* NbO(OH)₂-NHNbO(OH)₂ + H₃PO₄ reaction in water (Nb–N cleavage, cluster model of an oxidized Nb nitride surface), 3 further explicit waters, etchant at 1 mol/L, a path on which the metal first binds the new group: B3LYP-D4/C-PCM (remark: this method missed its lab check; the metal has fewer neighbors than in many solids, so may react far more easily than its film; the metal may hold too few waters; ωB97M-V's barriers on metals are below measured ones; forms with a further bridge, which can be much lower, were left out) increase in Gibbs energy at 25 °C across the pair of points setting the barrier in ωB97M-V 41.5 kJ mol⁻¹
* the aqueous cleavage of the Si-H bond of SiH2(NH2)-H (a cluster model of hydrogen-rich nitride or polysilazane) by HF, 3 further explicit waters, etchant at 1 mol/L, associative path: B3LYP-D4/C-PCM (remark: this method missed its lab check; probably overstates the barrier, as another protonated group would leave first) increase in Gibbs energy at 25 °C across the pair of points setting the barrier in ωB97M-V 112.7 kJ mol⁻¹